Simulation summary

KCu2TaSe4 in Ama2 by r2SCAN+rVV10 -> shear modulus 12 GPa, modulus of elasticity in tension 32 GPa
NaOCN in P21/c by DFT-PBE -> shear modulus 10 GPa, modulus of elasticity in tension 27 GPa
TlPrHgTe3 in Cmcm by r2SCAN+rVV10 -> shear modulus 11 GPa, modulus of elasticity in tension 29 GPa
Ba5(O2)4(OH)2 in C2 by DFT (r2SCAN) -> shear modulus 27 GPa, modulus of elasticity in tension 70 GPa
YPd3B in Pm-3m by DFT (r2SCAN) -> shear modulus 18 GPa, modulus of elasticity in tension 52 GPa
DyPd2In in Fm-3m by DFT-PBE -> shear modulus 31.3 GPa, modulus of elasticity in tension 85 GPa
D022 NbGa3 by DFT-PBE -> shear modulus 86 GPa, modulus of elasticity in tension 209 GPa
ThPaO2Cl5 in Cmcm, spin-unpolarized by DFT (r2SCAN) -> shear modulus 15 GPa, modulus of elasticity in tension 41 GPa
LaY2Ir7B2 in R-3m by DFT (r2SCAN) -> shear modulus 85 GPa, modulus of elasticity in tension 226 GPa
GdNi5 in P6/mmm by DFT (r2SCAN) -> shear modulus 76 GPa, modulus of elasticity in tension 198 GPa
W2MoIr6Zn in Pm, no spin by DFT (r2SCAN) -> shear modulus 136 GPa, modulus of elasticity in tension 357 GPa
CaPtAl in Pnma by DFT-PBE -> shear modulus 29 GPa, modulus of elasticity in tension 79 GPa
Ni2Te in P4/nmm by r2SCAN+rVV10 -> shear modulus 41 GPa, modulus of elasticity in tension 112 GPa
Ba2LaNbO6 in C2/m by DFT (r2SCAN) -> shear modulus 43 GPa, modulus of elasticity in tension 115 GPa
CeCo2Be2 in I4/mmm by DFT-PBE -> shear modulus 27 GPa, modulus of elasticity in tension 74 GPa
Zr3Be5Zn in P-62m by DFT (r2SCAN) -> shear modulus 93 GPa, modulus of elasticity in tension 223 GPa
Tl3NbS4 in I-43m by r2SCAN+rVV10 -> shear modulus 7 GPa, modulus of elasticity in tension 19 GPa
CaFe2O4 in Cmcm by r2SCAN+U -> shear modulus 90.8 GPa, modulus of elasticity in tension 233 GPa
AlB3O6 in P21/c by r2SCAN+rVV10 -> shear modulus 52 GPa, modulus of elasticity in tension 128 GPa
MgIr2Zn in Fm-3m by DFT (r2SCAN) -> shear modulus 77 GPa, modulus of elasticity in tension 205 GPa
Yb2ZnPb in Fm-3m, spin-unpolarized by DFT (r2SCAN) -> shear modulus 25.2 GPa, modulus of elasticity in tension 63.9 GPa
Eu2IrGa in Amm2 by DFT (r2SCAN) -> shear modulus 20 GPa, modulus of elasticity in tension 52 GPa
KAuO2 in Cmcm by r2SCAN+rVV10 -> shear modulus 18 GPa, modulus of elasticity in tension 46 GPa
Ni2PtZn5 in I4/mmm by DFT (r2SCAN) -> shear modulus 57 GPa, modulus of elasticity in tension 153 GPa